We ran r2SCAN on LuAlO<sub>3</sub> (P6<sub>3</sub>/mmc) and found that its density is 7.35 g/cm³, its energy above competing phases is 83 meV/atom and its cohesive energy is 6.82 eV/atom. In the lab, LuAlO3 (Pnma) shows a density of 8.4 g/cm³ (298 K, Ce-activated).
When Ra<sub>2</sub>HfSi<sub>2</sub>O<sub>8</sub> (P4bm) is calculated with r2SCAN, the density is 6.59 g/cm³, the energy above competing phases is 8 meV/atom and the cohesive energy is 6.48 eV/atom.
We ran r2SCAN on TiMo<sub>2</sub>C<sub>3</sub> (P6<sub>3</sub>/mmc) and found that its density is 7.43 g/cm³, its cohesive energy is 6.83 eV/atom and its states at Fermi level is 0.294 per eV per atom.
When In<sub>2</sub>Se<sub>3</sub> (Pna2<sub>1</sub>) is calculated with r²SCAN+rVV10, the density is 5.93 g/cm³ and the cohesive energy is 3.35 eV/atom. Experiment gives In2Se3 (P63/mmc) a density of 5.67 g/cm³. Experiment gives In2Se3 (phase not stated) a cohesive energy of 3.05 eV per atom (heats of formation).
We ran r2SCAN on Cs<sub>3</sub>SrBiZrTe<sub>3</sub> (P2<sub>1</sub>/c) and found that its density is 4.46 g/cm³, its energy above competing phases is 102 meV/atom and its cohesive energy is 3.24 eV/atom.
We ran r2SCAN on BeAl<sub>2</sub>GeO<sub>6</sub> (Pnma) and found that its density is 4.54 g/cm³ and its cohesive energy is 5.99 eV/atom.
When BaS<sub>7</sub> (C2) is calculated with r2SCAN, the density is 2.60 g/cm³, the energy above competing phases is 36 meV/atom and the cohesive energy is 3.44 eV/atom.
When SnC<sub>2</sub>NH<sub>8</sub>I<sub>3</sub> (P1) is calculated with optB86b-vdW, the density is 3.49 g/cm³.
When RhAsS (P2<sub>1</sub>3) is calculated with r²SCAN+rVV10, the density is 7.18 g/cm³, the energy above competing phases is 7 meV/atom and the cohesive energy is 4.75 eV/atom. Measurements on RhAsS (pyrite-type derivative) find a density of 7.22 g/cm³ (298 K, X-ray density).
When InSb<sub>3</sub>Te<sub>6</sub> (P2<sub>1</sub>/m) is calculated with r²SCAN+rVV10, the density is 6.06 g/cm³, the energy above competing phases is 72 meV/atom and the cohesive energy is 2.73 eV/atom.
When RbAlTe2 (I4/mcm) is calculated with r²SCAN+rVV10, the density is 4.53 g/cm³, the energy above competing phases is -86 meV/atom and the cohesive energy is 3.36 eV/atom.
We ran r²SCAN+rVV10 on GeNb2Te4 (P-1) and found that its density is 6.90 g/cm³, its energy above competing phases is -27 meV/atom and its cohesive energy is 4.50 eV/atom.